formula  system  method  remark  result
Cl atom loss on electron ionization of gaseous PbOCl₂ leaving a rearranged PbOCl⁺ cation and 2 free electrons  -  PBE0-D3(BJ)//ωB97X-D3(BJ)  not checked against measurements  thermochemical reaction threshold ΔE(0 K) 10.00 eV
Gd,Sc-codoped polar orthorhombic (Pca2_1) HfO₂ with Gd on 3.12% and Sc on 3.12% of the cation sites and compensating vacancies on 1.56% of the O sites  all stresses relaxed to zero, one SQS model Hf₃₀GdScO₆₃, homogeneous (not domain-wall) switching with polar and spacer layers swapped  HSE06 on r2SCAN+rVV10 geometries  another path to the same state is lower; 4f levels left out  calculated VBM–CBM gap (at the transition state) 5.34 eV